Simulation summary

crystal, space group, method, remark, calculated band gap [eV]
AsPtSb, P213, HSE06, -, 0.35
SrHoCuS3, Cmcm, HSE06, 4f levels left out, 2.24
Pd2Te2Y5, Cmce, r²SCAN+rVV10, -, 0.00
Mo2P7Sr5, P-1, HSE06, -, 1.01
ClEuMoO4, P-1, HSE06, -, 2.11
BaCuO7V2, Pnma, HSE06, -, 3.67
CsPbI2F, P4/mmm, HSE06, -, 2.20
CoInTaSe3, P21/m, r2SCAN, -, 0.00